[BEEF-vdW on rev-vdW-DF2 geometries] bare Mo(110) substrate, ordered monolayer of the thiol C8H18S (R-SH → RS* + ½ H2, R = octyl) (remark: this kind of calculation missed its lab check): packing density with the lowest energy per molecule among 3.58, 4.09 and 4.77 = 3.58 molecules/nm²
[ωB97M-V/SMD//B3LYP-D4 with no outer waters] formation of [Cu(C2H7NO)(H2O)4]²⁺ from [Cu(H2O)6]²⁺ and C2H7NO with release of 2 H2O in aqueous solution, ligand, in any protonation state: ethanolamine (remark: this method missed its lab check; the method's mean absolute error on like measurements is 8.1 log units): log10 of the stability constant at 25 °C = 10.4, standard reaction free energy ΔG° at 25 °C = -59.1 kJ mol⁻¹
[PBEsol on HSE06 geometries] alpha-quartz O2Si, Na interstitial defect (Na(i)), charge 0, spin 1/2, about C1 symmetry, nucleus: Na with 6 O at 2.18 to 2.42 Å, part of the defect, 2.71 Å from the atom with the most spin (remark: this charge is never the stable one): ²³Na nuclear quadrupole coupling constant = -3.80 MHz, Voronoi spin population of the atom = 0.005 electrons
[transition-state theory on rev-vdW-DF2//r2SCAN+rVV10] Ru(0001) with 1.0 Cl per nm² on its terrace, etch step *Ru + *Cl → RuCl(g) (the Ru is an adatom, and takes Cl from the terrace), 1.01 nm² cell (remark: not checked against measurements; a structure isn't fully relaxed; the products lie above the transition state): decimal logarithm of the rate constant for surmounting the barrier (s⁻¹) at T = 25 °C = 5.1, decimal logarithm of the rate constant for surmounting the barrier (s⁻¹) at T = 250 °C = 8.6, decimal logarithm of the rate constant for surmounting the barrier (s⁻¹) at T = 600 °C = 10.4
[r2SCAN meta-GGA] cubic O3Y2, W dopant on an Y site (W(Y)), on the 8a site with 6 O neighbours at a mean 2.28 Å: QTAIM charge of the W atom with the defect in the +3 charge state = 3.17 e, QTAIM charge of the W atom with the defect in the +2 charge state = 2.80 e, QTAIM charge of the W atom with the defect in the +1 charge state = 2.39 e, QTAIM charge of the W atom with the defect in the 0 charge state = 1.94 e, QTAIM charge of the W atom with the defect in the -1 charge state = 1.55 e
[RPBE//rev-vdW-DF2] AlB2-type NbB2 [P6/mmm] (remark: not checked against measurements): Gibbs energy of formation, harmonic approximation, 200 °C = -0.715 eV atom⁻¹, Gibbs energy of formation, harmonic approximation, 300 °C = -0.713 eV atom⁻¹, Gibbs energy of formation, harmonic approximation, 400 °C = -0.712 eV atom⁻¹
[ωB97M-V//ωB97X-D3(BJ)] gas-phase dissociation Zr(SiH3)4⁺ (rearranged) → Zr(SiH3)3⁺ (rearranged) + SiH3 (remark: not checked against measurements): dissociation energy D_0 = 1.71 eV
[transition-state theory with Eckart tunneling on PBE0-D3(BJ)//ωB97X-D3(BJ)] gas-phase reaction HfCp2Cl2 + Si(OH)(CH3)(OSiH3)2 → Hf(OSi(CH3)(OSiH3)2)Cp2Cl + HCl, second reactant: a molecular model of a silanol beside a methyl; surface modeled: a low-k organosilicate (remark: not checked against measurements; overstated, as the saddle lies below the reactants): common logarithm of the high-pressure limiting rate coefficient in cm³ molecule⁻¹ s⁻¹ at 100 °C = -16.5, common logarithm of the high-pressure limiting rate coefficient in cm³ molecule⁻¹ s⁻¹ at 200 °C = -16.8, common logarithm of the high-pressure limiting rate coefficient in cm³ molecule⁻¹ s⁻¹ at 300 °C = -17.0, common logarithm of the high-pressure limiting rate coefficient in cm³ molecule⁻¹ s⁻¹ at 400 °C = -17.1
[B2GP-PLYP-D3(BJ)//ωB97X-D3(BJ)] gaseous SnH(OMe), name: hydrido(methoxo)tin (remark: not checked against measurements): IP_vert = 9.01 eV, adiabatic IP = 8.54 eV, EA (vertical) = 0.66 eV, EA_ad = 0.84 eV, VDE of the anion = 0.95 eV
[PBEsol (partly with r2SCAN force constants) + T-matrix and Boltzmann transport] c-AsB, Mo dopant on a B site (Mo(B)), charge +1, 2 unpaired electrons, no free-carrier scattering (remark: the same calculation in r2SCAN missed its lab check on dopants that give free carriers; leaves out scattering by the defect's spin or reorientation; from a small supercell, whose images affect the defect strongly): defect density threshold for 10% suppression of κph at room temperature = 4.6e+17 cm⁻³, defect density threshold for 50% suppression of κph at room temperature = 4.9e+18 cm⁻³
[r2SCAN meta-GGA] interstitial molecular N2 in amorphous indium zinc oxide (In:Zn = 1:5), at a site beside a void where it rests at charge 0 as an N2 molecule, with N bonded to Zn at 2.48 Å, and N bonded to no metal, Fermi level at the conduction band minimum, against N2 gas (remark: a learned potential made the glass; not checked against measurements; without dispersion; one site in one model): formation energy of the defect in the 0 charge state = 1.84 eV
[RPBE + harmonic transition-state theory on rescaled r2SCAN geometries and vibrations] tetragonal Al2Cu [I4/mcm], interstitial I (I(i)) diffusion, on the way I takes a site of Al and pushes that atom out, in the slowest direction, within the (001) plane (remark: not checked against measurements; the small cell strains the interstitial, raising its energy; the small cell strains the saddle, raising its energy; the whole cell distorts at a saddle, so it may depend much on the cell's size; one saddle of the network is mostly a move of host atoms, with an assumed prefactor; most of the impurity would be trapped at vacancies, so a measured diffusivity would be lower): log₁₀[D(100 °C)/(m² s⁻¹)] = -23.0, log₁₀[D(400 °C)/(m² s⁻¹)] = -15.8, log₁₀[D(800 °C)/(m² s⁻¹)] = -12.4, apparent activation energy of the diffusion coefficient at 400 °C = 1.20 eV, common logarithm of the diffusion frequency factor D₀ in m²/s at 400 °C = -6.7
[r2SCAN + Boltzmann transport with a constant mean free path] TaNi3 [P21/m], r2SCAN structure, axes a < b < c (remark: not checked against measurements): orbital MR (B ⊥ I, Bλ = 100 T nm, three-axis average) = 1.2 %, orbital MR (B ⊥ I, Bλ = 1000 T nm, three-axis average) = 44 %, orbital contribution to the longitudinal magnetoresistance at Bλ = 100 T nm, averaged over x, y and z = 0.56 %, orbital contribution to the longitudinal magnetoresistance at Bλ = 1000 T nm, averaged over x, y and z = 16 %
[RPBE//rev-vdW-DF2] CH3CHC(O)CHCHCHC adsorbed on the Rh (111) facet (remark: the same calculation in rev-vdW-DF2 missed its lab check): formation energy w.r.t. CH4(g) + H2O(g) + H2(g) = 8.95 eV
[HSE06 hybrid DFT] zinc-blende InP [F-43m], Li dopant on an In site (Li(In)), net spin 1 μB at charge -1 and 0 μB at charge -2: double acceptor level (−/2−) above Ev = 0.32 eV, double acceptor level (−/2−) below Ec = 1.03 eV
[ωB97X-D3(BJ)] transition state of the gas-phase protolysis Pt(MeCp)(CH3)3 + HCOOH → Pt(HCOO)(MeCp)(CH3)2 + CH4, singlet path, step 2 of 2: magnitude of ν_imag = 57 1/cm, Pt···H separation in the additional bonding contact between the reactants = 1.94 Å, Mayer bond order of the additional Pt–H bond between the two reactants = 0.18, net charge of the first reactant fragment from Hirshfeld population analysis = 0.62 e
[r2SCAN+rVV10 on rev-vdW-DF2 geometries] bare Cu(111) substrate, ordered monolayer of the phosphonic acid C18H39O3P (R-PO(OH)2 → RPO3* + H2, R = octadecyl) (remark: not checked against measurements; a small difference, which magnifies errors; at one density or more, includes a rearrangement of the surface): incremental reaction energy per added molecule (4.55 → 5.21 nm⁻², negative if exothermic) = -0.5 eV
[scalar-relativistic MP2] isolated neutral He–W atom pair, lowest electronic state found, classical scattering by the repulsive part of the potential, by centre-of-mass energy (remark: not checked against measurements): momentum transfer cross-section σmt at a collision energy of 100 eV = 1.71 Å², momentum transfer cross-section σmt at a collision energy of 300 eV = 0.898 Å², momentum transfer cross-section σmt at a collision energy of 1000 eV = 0.387 Å², momentum transfer cross-section σmt at a collision energy of 3000 eV = 0.156 Å²
[rev-vdW-DF2] the reaction CH3CHCHC* → CH2CHCHC* + H* on Al-terminated γ-TiAl(110) (remark: not checked against measurements): surface reaction energy ΔE, each adsorbate in its own cell = -0.17 eV
[DFT-LDA] (Al, Ta) co-doped rutile TiO2 with 1 Al and 1 Ta on Ti sites in 8 formula units, lowest arrangement found, (001) film at -2% biaxial strain, space group Cm (remark: not checked against measurements): strain energy relative to the unstrained cell = 30.8 meV per formula unit, mean of the two in-plane principal stresses (tension taken as positive) = -8.5 GPa
[r2SCAN+rVV10] zinc blende AlN with compensating vacancies on 4.17% of the cation sites and compensating vacancies on 4.17% of the N sites, stress-free, Al46N46 cell: average Bader charge of Al = 2.48 e, average Bader charge of N = -2.48 e
[DFT (PBEsol)] scandium-doped ZrO2 in the polar Pca2_1 phase, Sc on 6.25% of cation sites with compensating V_O on 1.56% of O sites, (111) film at -2% biaxial strain, one quasi-random Zr30Sc2O63 cell, uniform polarization reversal through the tetragonal structure (remark: not checked against measurements): energy of the switched state referenced to the as-built state, dopants staying on the same sites = 0.7 meV per formula unit, ferroelectric polarization Ps along c, half of the total reversal 2P_s = 53.2 μC/cm²
[DD-PBE0 on HSE06 geometries] wurtzite GaN [P63mc], Ga on N's site, charge +2, spin 1, about C3v symmetry, nucleus: N with 4 Ga at 1.92 to 1.96 Å, 3.3 Å from the atom with the most spin, mean of 3 alike: isotropic ¹⁴N hfcc = 3.44 MHz, ¹⁴N anisotropic hyperfine constant b (A∥ = a + 2b) = 1.05 MHz, CQ(¹⁴N) = -0.47 MHz, Voronoi spin population of the atom = 0.037 electrons
[harmonic transition-state theory on optB88-vdW//rev-vdW-DF2] Br atom transfer from adsorbed SiHBr to the Si-terminated TaSi2(10-12) surface, leaving SiH* (remark: the same calculation in rev-vdW-DF2 missed its lab check on barriers): log10(k_rev/s⁻¹) at 300 °C, per site at unit coverages = 5.2